{"compound": "biaxially strained H-covered Si(001)-(2×1), ε = +3.0%", "system": "reaction H* + H* → H2(g) (recombinative desorption; both atoms leave one Si atom) with both atoms from the first of two neighbouring top atoms that aren't dimerised (SiH-H and SiH-H), surface cell area 2.51 nm²", "method": "ωB97M-V//r²SCAN+rVV10 with a CCSD(T) cluster correction", "remark": "r2SCAN+rVV10 missed its lab check on barriers; the saddle may be that of another motion", "highest minimum-to-saddle barrier [eV]": 2.14, "ΔE‡_rev, largest rise from a minimum to a saddle [eV]": 0.03}